At the LC-ωPBE-D3(BJ)/SMD//B3LYP-D4 level, the aqueous reaction HCl + Ga(OH)2(NHGaF2(H2O))(H2O) → Ga(OH)2(NH2)(H2O) + GaF2Cl(H2O) (undissociated molecules at 1 mol/L in pure water, no explicit solvent) (remark: checked against only a few measurements) shows a Δ_rG(25 °C) of -57.0 kJ/mol.

At the ωB97M-V/SMD//B3LYP-D4 level, the aqueous-phase reaction between H2O and Si(OH)3(PH2) forming Si(OH)4 and PH3 (purely implicit solvation in pure water, undissociated molecules at 1 M) (remark: checked against only a few measurements) shows a Δ_rG(25 °C) of -97.9 kJ/mol and a ΔE_elec of reaction of -84.2 kJ/mol.

According to LC-ωPBE-D3(BJ)/SMD//B3LYP-D4, the aqueous-phase reaction between NH2OH and Si(SiH3)4 forming Si(ONH2)(SiH3)3 and SiH4 (purely implicit solvation in pure water, undissociated molecules at 1 M) (remark: checked against only a few measurements) has a Δ_rG(25 °C) of -26.8 kJ/mol.

At the ωB97M-V/SMD//B3LYP-D4 level, the aqueous-phase reaction between H2O and Zn(OH)(SH)(H2O)2 forming H2S and Zn(OH)2(H2O)2 (purely implicit solvation in pure water, undissociated molecules at 1 M) (remark: checked against only a few measurements) shows a Δ_rG(25 °C) of 48.8 kJ/mol and a ΔE_elec of reaction of 68.8 kJ/mol.

At the PBE0-D3(BJ)/SMD//B3LYP-D4 level, the aqueous reaction NH2OH + SiH(SiH3)2(OSiH3) → SiH(ONH2)(SiH3)(OSiH3) + SiH4 (undissociated molecules at 1 mol/L in pure water, no explicit solvent) (remark: checked against only a few measurements) shows a Δ_rG(25 °C) of -77.2 kJ/mol.

According to ωB97M-V/SMD//B3LYP-D4, the aqueous reaction CH3C(O)OOH + Si(OH)3(SiH(SiH3)2) → CH3COOH + Si(OH)3(OSiH(SiH3)2) (undissociated molecules at 1 mol/L in pure water, no explicit solvent) (remark: checked against only a few measurements) has a Δ_rG(25 °C) of -523.0 kJ/mol and a ΔE_elec of reaction of -533.0 kJ/mol.

At the ωB97M-V/SMD//B3LYP-D4 level, the aqueous-phase reaction between H2O and Hf(OH)3(NHHfF3) forming Hf(OH)3(NH2) and HfF3(OH) (purely implicit solvation in pure water, undissociated molecules at 1 M) (remark: checked against only a few measurements) shows a Δ_rG(25 °C) of -58.1 kJ/mol and a ΔE_elec of reaction of -32.0 kJ/mol.

At the ωB97M-V/SMD//B3LYP-D4 level, the aqueous-phase reaction between HCl and AlCl2(SbH2)(H2O) forming AlCl3(H2O) and SbH3 (purely implicit solvation in pure water, undissociated molecules at 1 M) (remark: checked against only a few measurements) shows a Δ_rG(25 °C) of -110.3 kJ/mol and a ΔE_elec of reaction of -106.4 kJ/mol.

At the LC-ωPBE-D3(BJ)/SMD//B3LYP-D4 level, the aqueous-phase reaction between HF and Si(OH)2(OSiH3)(CH2NH2) forming SiF(OH)2(CH2NH2) and SiH3(OH) (purely implicit solvation in pure water, undissociated molecules at 1 M) (remark: checked against only a few measurements; the continuum hydrates HF too weakly) shows a Δ_rG(25 °C) of -28.0 kJ/mol.

According to LC-ωPBE-D3(BJ)/SMD//B3LYP-D4, H2O2 + TiF3(OSi(OH)3) → TiF3(OOH) + Si(OH)4 (in water) (purely implicit solvation in pure water, undissociated molecules at 1 M) (remark: checked against only a few measurements) has a Δ_rG(25 °C) of 5.4 kJ/mol.

At the PBE0-D3(BJ)/SMD//B3LYP-D4 level, the reaction H2O2 + Si(OH)3(Si(GeH3)3) → H2O + Si(OH)3(OSi(GeH3)3) in water (purely implicit solvation in pure water, undissociated molecules at 1 M) (remark: checked against only a few measurements) shows a Δ_rG(25 °C) of -489.7 kJ/mol.

According to r2SCAN-D4/SMD//B3LYP-D4, the aqueous-phase reaction between SiH2(CH3)2 and HF forming SiHF(CH3)2 and H2 (purely implicit solvation in pure water, undissociated molecules at 1 M) (remark: checked against only a few measurements; the continuum hydrates HF too weakly) has a Δ_rG(25 °C) of -119.5 kJ/mol.

At the DLPNO-CCSD(T)/CBS//B3LYP-D4 plus ωB97M-V/SMD solvation level, the reaction of SiF(OH)2(CH3) with H3PO4 in aqueous solution to form CH4 and SiF(OH)2(OP(O)(OH)2) (purely implicit solvation in pure water, undissociated molecules at 1 M) (remark: checked against only a few measurements) shows a Δ_rG(25 °C) of -84.2 kJ/mol.

According to LC-ωPBE-D3(BJ)/SMD//B3LYP-D4, the reaction H3PO4 + Zr(OH)3(OZrF(OH)2) → ZrF(OH)2(OP(O)(OH)2) + Zr(OH)4 in aqueous solution (purely implicit solvation in pure water, undissociated molecules at 1 M) (remark: checked against only a few measurements) has a Δ_rG(25 °C) of -16.3 kJ/mol.

At the r2SCAN-D4/SMD//B3LYP-D4 level, the aqueous reaction H3PO4 + Al(NH2)2(NH3)(NHAl(NH2)2(NH3)) → P(O)(OH)2(OAl(NH2)2(NH3)) + Al(NH2)3(NH3) (undissociated molecules at 1 mol/L in pure water, no explicit solvent) (remark: checked against only a few measurements) shows a Δ_rG(25 °C) of -158.4 kJ/mol.

At the r2SCAN-D4/SMD//B3LYP-D4 level, HF + SiF3(OHf(OH)3) → SiF4 + Hf(OH)4 (in water) (purely implicit solvation in pure water, undissociated molecules at 1 M) (remark: checked against only a few measurements; the continuum hydrates HF too weakly) shows a Δ_rG(25 °C) of 11.5 kJ/mol.